W_Al at the (211) twin boundary in θ-CuAl₂ (0.74 nm² per solute atom) was studied in DFT-r2SCAN (remark: not checked against measurements), where its lowest segregation energy, referenced to a substitutional site in bulk CuAl₂ (negative values favour segregation) equals -0.81 eV.
Co substituting for Al at the coincidence θ-CuAl₂–TaN interface (Al-terminated CuAl₂(001), N-terminated WC-type TaN(0001)) (interfacial solute density of one atom per 1.08 nm², 3:15 surface cells in coincidence at 15°, TaN side strained by 0.1% and -3.7%) was studied in DFT-r2SCAN (remark: not checked against measurements; an idealized interface, with no sites tried inside the TaN), where its lowest segregation energy, referenced to a substitutional site in bulk CuAl₂ (negative values favour segregation) equals -1.09 eV.